h-boron nitride (#194), (C_{B}–H_{i}) defect complex, at the measured lattice, charge +1, spin 1/2, about C3v symmetry, nucleus: B with 3 N at 1.44 to 1.46 Å, 4.59 Å from the atom with the most spin, mean of 3 alike by HSE06 (remark: this charge is never the stable one; in a test radical the isotropic part was over 25% off the all-electron value) => smallest-magnitude principal value of the ¹¹B hyperfine tensor -0.77 MHz, middle ¹¹B hyperfine tensor eigenvalue (ordered by magnitude) -1.83 MHz, ¹¹B principal hyperfine component Azz (largest in magnitude) -1.90 MHz, core spin-polarisation contribution to the ¹¹B Fermi contact term 0.18 MHz